Calculated properties

CaTi4O9 (space group P4/n), holes by r2SCAN + SOC => peak thermoelectric power factor per relaxation time at 600 K 24 ×10¹⁰ W/(m K² s)
orthorhombic LaNiIr (space group No. 74) by r²SCAN => zz component of the La electric-field-gradient tensor in its principal axis system -1.27 ×10²¹ V/m², EFG asymmetry parameter η at the La site 0.22, magnitude of the La quadrupole coupling constant 6.33 MHz, highest La NQR frequency 1.35 MHz
tetragonal cadmium germanium nitride (space group No. 122) by GW (G0W0@r2SCAN) => calculated band gap 2.2 eV
tetragonal ZrIr4Ga3 (space group No. 123) by r²SCAN => zz component of the Ir electric-field-gradient tensor in its principal axis system 10.6 ×10²¹ V/m², EFG asymmetry parameter η at the Ir site 0.55
monoclinic CuSnSbSe3 (space group No. 11), n-type conduction by r2SCAN + SOC (remark: The undoped crystal's own electrons and holes change the coefficient by 10 μV/K or more up to 10¹⁹ per cm³ at 600 K and up to 10²⁰ at 900 K, and the second set's often at heavier doping and lower temperature too. Those values hang on the gap, and on giving electrons and holes the same relaxation time. r2SCAN usually makes a gap too narrow. HSE06 gives these bands a gap of 0.66 eV) => Seebeck coefficient S at T = 900 K and doping concentration 1e+18 cm⁻³ -38 μV/K
Rb2PbSn2Se4 (space group C2/m) by r2SCAN+rVV10 shifted to the HSE06 gap => direct absorption coefficient at 589 nm 19 per μm, ideal solar cell efficiency for a 0.5 μm thick absorber with direct absorption only 29.0 %
monoclinic Sr2InF7 (space group No. 14), p-type carriers by HSE06 + SOC (remark: The holes are so heavy that they may hop rather than move in bands, which the calculation assumes) => peak thermoelectric power factor per relaxation time at 300 K 2.1 ×10¹⁰ W/(m K² s), peak thermoelectric power factor per relaxation time at 600 K 2.0 ×10¹⁰ W/(m K² s)
orthorhombic Ba2OSe (space group No. 31), F at the Se position, at the defect's most favorable μ limit by r2SCAN+rVV10 with HSE06 band edges (remark: further charges may be stable) => charge-state 0 formation energy (E_F at the VB maximum) 0.53 eV
tetragonal BiCmV2O8 (space group No. 119) by r2SCAN + SOC => magnetocrystalline anisotropy constant 1.53 MJ/m³, E_MAE 1.6 meV per magnetic atom
tetragonal In2MoO6 (space group No. 136) by r2SCAN + SOC (remark: The undoped crystal's own electrons and holes change the coefficient by 10 μV/K or more up to 10¹⁸ per cm³ at 900 K, and the second set's often at heavier doping and lower temperature too. Those values hang on the gap, and on giving electrons and holes the same relaxation time. r2SCAN usually makes a gap too narrow. HSE06 gives these bands a gap of 2.32 eV) => S_undoped(600 K) with DOS scattering -1046 μV/K
tetragonal LaPtAuSi2 (space group No. 129), 197Au nuclear gamma resonance (NGR) spectrum by r²SCAN => electric quadrupole splitting at the gold nucleus -1.71 mm/s, zz component of the Au electric-field-gradient tensor in its principal axis system -16.2 ×10²¹ V/m², EFG asymmetry parameter η at the Au site 0.00
trigonal SrHgCdF6 (space group No. 163) by r²SCAN => magnitude of the Hg quadrupole coupling constant 96.0 MHz, highest Hg NQR frequency 48.0 MHz
monoclinic NiP2 (space group C2/c) by HSE06 + SOC => Seebeck coefficient S of the undoped material in its most conductive direction at 600 K -731 μV/K, Seebeck coefficient S of the undoped material in its most conductive direction at 900 K -499 μV/K, intrinsic thermopower along the second most conductive direction at 600 K 514 μV/K, intrinsic thermopower along the second most conductive direction at 900 K 338 μV/K, undoped Seebeck coefficient along the third-best conducting direction at 600 K -87 μV/K, undoped Seebeck coefficient along the third-best conducting direction at 900 K -111 μV/K
orthorhombic Hf2Co2Si (space group No. 65) by r²SCAN => average cobalt spin moment with its induced spin polarisation included 0.50 μ_B
cubic TiFePtGa (space group No. 216) by r2SCAN + SOC => Fe orbital magnetic moment (spin quantization axis along c) 0.025 μ_B, orbital moment per Fe atom (M ∥ a) 0.028 μ_B, orbital moment per Pt atom (M ∥ a) 0.008 μ_B
Rb2IrBr4F2 (space group I4/mmm) by r2SCAN+rVV10 => modulus of the Ir atomic spin moment with SO coupling 0.37 μ_B, net spin magnetisation including spin-orbit coupling 0.76 μB per formula unit